Calculated properties

| Compound | Symmetry | Case | Functional | Density of states N(E) averaged over approximately EF ± 0.2 eV [states/eV per atom] |
|---|---|---|---|---|
| Pd2AuSn4(10-11) surface | No. 166 | 11.2 Å thick layer | r²SCAN | 0.304 |